Within PBEsol on HSE06 geometries, manganese on the silicon site in β-carborundum (3C polytype, charge 0, spin 3/2, about Cs symmetry, nucleus: Si with 4 C at 1.88 to 1.89 Å, 3.09 Å from the atom with the most spin, mean of 2 alike, the higher in isotropic coupling's size of 2 such) (remark: the isotropic part lacks core polarization) is found to have an isotropic ²⁹Si hyperfine parameter A_iso of -10.7 MHz and a ²⁹Si anisotropic hyperfine parameter b (with A∥ = a + 2b) of -0.83 MHz.